* GeSi14C (space group P3m1, trigonal), neutral Si vacancy (site 6 of 14), 48-atom cell, from the pure elements: SevenNet-l3i5 (machine-learned potential) E_form 2.66 eV
* MgCdGa4O8 (space group F-43m, cubic), neutral O vacancy (next to 1 Cd and 3 Ga), 28-atom cell, from the pure elements: GGA-PBEsol E_form 3.74 eV